Simulation summary

H-passivated Ge(001)-(2×1), reaction Si2H6(g) + H* → Si2H5* + H2(g) (exchange with a surface group; the molecule's Si atom gives one of its own H atoms to the leaving group, and takes the surface's) at a surface Ge atom, surface cell area 2.56 nm² / ωB97M-V//r2SCAN+rVV10 (remark: not checked against measurements) / Ea (relative to the adsorbed state) 2.34 eV / relative energy of the transition state (zero = separated reactants) 1.84 eV / barrier for the back reaction of the adsorbed products 2.36 eV / overall energy barrier including desorption (largest rise from any state to a later one) 2.34 eV
hydroxylated α-cristobalite SiO2(101) with 4.9 single silanols per nm², reaction O-VOCl2* + H → O-VOCl* + HCl (ligand's removal by a hydrogen atom; following O-H* + VOCl3 → O-VOCl2* + HCl; the grafted V is bonded to one O of the surface), surface cell area 1.63 nm² / rev-vdW-DF2//r2SCAN+rVV10 (remark: not checked against measurements) / Ea (relative to the adsorbed state) 0.00 eV / relative energy of the transition state (zero = separated reactants) -0.03 eV / barrier for the back reaction of the adsorbed products 1.53 eV / overall energy barrier including desorption (largest rise from any state to a later one) 0.31 eV
Si(110) with H termination away from the reaction site, reaction AsH2C(CH3)3(g) → AsHC(CH3)3* + H* (dissociative adsorption) at two top atoms that face each other across a trough (bare Si and bare Si), surface cell area 1.25 nm² / rev-vdW-DF2//r2SCAN+rVV10 (remark: r2SCAN+rVV10 missed its lab check on barriers) / activation barrier relative to the start of the reaction pathway 0.21 eV / relative energy of the transition state (zero = separated reactants) -0.80 eV / reverse barrier 1.83 eV